Computed values

## aqueous germanium–germanium bond oxidation in the Ge(GeH3)(OH)2–GeH3 cluster model of Ge with peracetic acid as the oxidant, 3 further explicit waters, etchant at 1 mol/L, multistep oxidation
ωB97M-V/SMD//B3LYP-D4 results
remark: this method missed its lab check
electronic energy of the pre-reaction complex with respect to the separated reactants: -50.3 kJ/mol
TS1 electronic energy relative to infinitely separated reactants (Ge-O bond forming, 2 H transfers): 16.5 kJ/mol
electronic energy of the intermediate adduct with respect to the isolated reactants: -0.4 kJ/mol
electronic energy of the second transition state relative to the separated reactants (Ge-O forms, Ge-Ge breaks and O-O breaks): 50.1 kJ/mol
electronic energy of the post-reaction complex with respect to the separated reactants: -433.0 kJ/mol

## Si–Cl bond cleavage in SiCl2(OH)-Cl by H2O in aqueous solution, 3 further explicit waters, in pure water, associative path
ωB97M-V/SMD//B3LYP-D4 results
remark: this method missed its lab check
electronic energy of the pre-reaction complex with respect to the separated reactants: -31.6 kJ/mol
electronic energy of the first transition state (Si-O bond formation) relative to the separated reactants: -16.7 kJ/mol
electronic energy of INT1 (adduct) relative to the isolated reactants: -34.2 kJ/mol
electronic energy ΔE of the second TS (transfer of H) measured from the separated reactants: -29.5 kJ/mol
ΔE_el(separated reactants → adduct IM2): -49.3 kJ/mol
electronic energy of the third saddle point (Si-Cl breaking) relative to the separated-reactant limit: -48.1 kJ/mol